First-principles data

| crystal | symmetry | case | functional | remark | result |
|---|---|---|---|---|---|
| amorphous In-Ga oxide (In:Ga = 1:5) | - | Ga atom (bonded to 4 O; to 5 O without the defect; 1.95 Å from the defect) at an O vacancy (charge 0; the missing O was bonded to 4 Ga; nearest metals Ga at 1.5 Å, Ga at 2.0 Å, Ga at 2.3 Å, Ga at 2.4 Å and Ga at 3.3 Å) | r2SCAN | not checked against measurements; a learned potential made the glass; with the core hole its sign may differ | initial-state chemical shift of the Ga 1s binding energy from its mean in the defect-free film 0.04 eV; initial-state Ga 1s core-level binding energy shift relative to the same atom in the defect-free structure 0.35 eV |
| theta-Al2O3 | C2/m | Hf on Al's site next to N on O's site, in its lowest form at each charge | HSE06 | the supercell may bias an open shell's anisotropy; not checked against measurements | lowest principal elastic dipole moment at charge -1 and EF = Ev (positive sign: defect expands the lattice) 13.6 eV; intermediate principal component of the defect elastic dipole in charge state -1, Fermi energy at the valence-band maximum, positive for a defect that expands the host 19.5 eV; maximum principal elastic dipole, charge -1, EF − E_VBM = 0 (positive for expansion) 20.9 eV |
| reaction Ti(N(CH3)2)3(Cp)* → Ti(N(CH3)2)3* + (Cp)* on Si-terminated C54-TiSi2(111) precovered with 3.3 N(CH3)2 per nm² | - | simulation cell of 1.82 nm² in the surface plane | optB88-vdW//rev-vdW-DF2 | the same calculation in rev-vdW-DF2 missed its lab check on clean surfaces' barriers | activation energy from the adsorbed reactant 2.28 eV; apparent activation barrier, referenced to the gas-phase reactant 1.32 eV |
| rhombohedral diantimony tritelluride | #166 | interstitial Au atom (Au_i) | r²SCAN+rVV10 with HSE06 band edges | an unsure finite-size correction; a lower state may be missing; spin-orbit coupling matters here, and is left out; less sure for a partly filled d or f shell; this method missed its lab check | ε(+/−) − Ev 0.30 eV; Ec − ε(+/−) 0.13 eV |